When orthorhombic Fe2Rh5Ge (space group Pbam) is calculated with DFT-r2SCAN, the average Bader volume per Fe atom is 10.0 Å3, the average Bader volume per Rh atom is 15.4 Å3 and the average Bader volume per Ge atom is 11.7 Å3.
We ran DFT-r2SCAN on Hf3Fe2Si3 (space group Cmcm) and found that its average Bader volume per Hf atom is 14.4 Å3, its average Bader volume per Fe atom is 13.6 Å3 and its average Bader volume per Si atom is 17.7 Å3.
We ran r²SCAN+rVV10 on tetragonal La4Cu3Sb8 (space group I-42m) and found that its average Bader volume per La atom is 22.6 Å3, its average Bader volume per Cu atom is 15.0 Å3 and its average Bader volume per Sb atom is 32.0 Å3.
When Y3Pd2AuIn3 (space group P-62m) is calculated with DFT-r2SCAN, the average Bader volume per Y atom is 16.0 Å3, the average Bader volume per Pd atom is 26.8 Å3, the average Bader volume per Au atom is 25.9 Å3 and the average Bader volume per In atom is 23.8 Å3.